compound & case & functional & mean Sc–O(sulfuryl) bond length [Å] & average Sc–OH₂ bond length [Å] & number of H-bonds donated by the solute to the outer waters & nHB accepted from outer-shell waters \\
\hline
[Sc(HSO4)(H2O)6]²⁺ in aqueous solution & capped octahedral, singlet, ligand bound by 1 sulfuryl O, protonated at sulfuryl O; ligand, in any protonation state: sulfate & B3LYP-D4/C-PCM with 12 explicit outer waters & 2.133 & 2.201 & 11 & 3 \\